Computed values

According to PBEsol, a 2D slab of ZrTiHf4S12 has an energy of mixing from ZrHf2S6 and TiHf2S6 as such sheets of 2.375 meV/atom.